Calculated properties

At the PBEsol ΔSCF on r²SCAN+rVV10 geometries level, a surface N atom (bonded to 2 H and Si, and to Hf of the adsorbate; donating an H bond to N; level with the adsorbate-free surface's top heavy atom; one of 3 alike) beside the adsorbed product of the step N-H* + HfBr4 → N-HfBr3* + HBr on β-Si3N4(0001) surface with 6.0 NH2 and 6.0 NH groups per nm² (at a coverage of 0.67/nm²) (remark: its lab check passed, but had no case like this; the product may have lower forms) shows a core-level N 1s binding energy (from the vacuum level of the adsorbate-free surface, calibrated to one measured line) of 402.19 eV and a core-level N 1s binding-energy shift (relative to the substrate's own line) of 1.64 eV. At the HSE06 ΔSCF on r²SCAN+rVV10 geometries level, an N atom (in C6H16MoN3; bonded to 2 C and Mo) of the adsorbed product of the step O-Mo(NtBu)2(NMe2)* → O-Mo(NtBu)(NMe2)(NH)* + Me2C=CH2 (earlier: Mo(NtBu)2(NMe2)2 binds at O-H and loses NMe2 as HNMe2) on (101) face of alpha-cristobalite SiO2 carrying 4.9 hydroxyls per square nanometre as single silanols (at a coverage of 0.61/nm²) (remark: its lab check passed, but had no case like this; the product may have lower forms) shows a core-level N 1s binding energy (from the vacuum level of the adsorbate-free surface, calibrated to one measured line) of 404.17 eV. At the HSE06 ΔSCF on r²SCAN+rVV10 geometries level, an N atom (in C8H25HfN4; bonded to H, 2 C and Hf; donating an H bond to O) of reacted Hf(NMe2)4 (turned into C8H25HfN4 (with H from the slab, on Hf and O)) on monoclinic HfO2(001) hydroxylated to 7.6 bridged OH groups/nm² (at a coverage of 0.95/nm²) (remark: its lab check passed, but had no case like this; other products may be lower) shows a core-level N 1s binding energy (from the vacuum level of the adsorbate-free surface, calibrated to one measured line) of 404.82 eV. According to PBEsol ΔSCF on r²SCAN+rVV10 geometries, an N atom (bonded to 2 C and Si, and to Zn of the surface) of intact adsorbed SiH3(NMe2) on clean amorphous InGaZnO4 (at a coverage of 0.86/nm²) (remark: its lab check passed, but had no case like this; one small patch, and a learned potential made the glass; at best metastable, as a reacted form is lower) has a core-level N 1s binding energy (from the vacuum level of the adsorbate-free surface, calibrated to one measured line) of 404.65 eV. At the r²SCAN ΔSCF on r²SCAN+rVV10 geometries level, a surface N atom (bonded to 3 H and Al; accepting an H bond from N, donating an H bond to F, donating 2 H bonds to N; level with the adsorbate-free surface's top heavy atom) beside reacted HF (split into F (on Al) and H (on N)) on AlN(0001) with 75% NH2 and 25% NH3 on the top-layer Al sites (at a coverage of 1.00/nm²) (remark: its lab check passed, but had no case like this; the slab has an unscreened polarization field; the slab's own field lowers the top's lines by roughly 0.55 eV against the substrate's; other products may be lower) shows a core-level N 1s binding energy (from the vacuum level of the adsorbate-free surface, calibrated to one measured line) of 404.09 eV, a core-level N 1s binding-energy shift (relative to the substrate's own line) of 3.39 eV and an initial-state part of the N 1s shift (relative to the substrate's own line) of 2.09 eV. At the r²SCAN ΔSCF on r²SCAN+rVV10 geometries level, a surface N atom (bonded to 5 Ti, and to Mo of the adsorbate; level with the adsorbate-free surface's top heavy atom) beside the adsorbed product of the step MoF6 → MoF5* + F* on pristine TiN (100) facet (at a coverage of 0.86/nm²) (remark: its lab check passed, but had no case like this; the program warned about the relaxation's electronic state; may be in another magnetic state; the product may have lower forms; may include a change of magnetic state) shows a core-level N 1s binding energy (from the Fermi level, calibrated to one measured line) of 396.55 eV, a core-level N 1s binding-energy shift (relative to the substrate's own line) of -0.67 eV and a final-state (screening) part of the N 1s shift (relative to the substrate's own line) of -0.95 eV. At the RPBE ΔSCF on r²SCAN+rVV10 geometries level, an N atom (in C2H6N; bonded to 2 C, and to 2 Mo of the surface) of the adsorbed product of the step Ti(NMe2)4 → Ti(NMe2)3* + NMe2* on Mo(110) (clean surface) (at a coverage of 0.89/nm²) (remark: its lab check passed, but had no case like this; the product may have lower forms) shows a core-level N 1s binding energy (from the Fermi level, calibrated to one measured line) of 398.53 eV. According to r²SCAN ΔSCF, an N atom (bonded to 6 Ti at 1.97 to 2.46 Å; 2.1 Å from the defect's centre; 4.0 Å into the electrode from the electrode's outer plane) at interstitial O (3.2 Å into the electrode from the electrode's outer plane) in a stack of amorphous HfO2 film with TiN(001) top and bottom electrodes (remark: atoms' shifts narrowly missed their lab check; one small model of the interface; the stack has a lower, rebuilt form) has a core-level N 1s binding energy (from the Fermi level, calibrated to one measured line) of 396.37 eV and a core-level N 1s binding-energy shift (relative to the mean line inside the electrode without the defect) of -0.76 eV. At the PBEsol ΔSCF on r²SCAN+rVV10 geometries level, a surface N atom (bonded to 3 Ga, and to Si of the adsorbate; 0.2 Å above the adsorbate-free surface's top heavy atom) beside the adsorbed product of the step SiMe3(NMe2) → SiMe3* + NMe2* on bare GaN(10-10) (coverage 1.01 per nm²) (remark: its lab check passed, but had no case like this; the product may have lower forms) shows a core-level N 1s binding energy (from the vacuum level of the adsorbate-free surface, calibrated to one measured line) of 402.37 eV and a core-level N 1s binding-energy shift (relative to the substrate's own line) of 0.29 eV. According to r²SCAN ΔSCF on r²SCAN+rVV10 geometries, an N atom (bonded to 2 C, and to Ru of the surface) of intact adsorbed imidazole on bare Ru(0001) (coverage 0.99 per nm²) (remark: its lab check passed, but had no case like this) has a core-level N 1s binding energy (from the Fermi level, calibrated to one measured line) of 398.11 eV.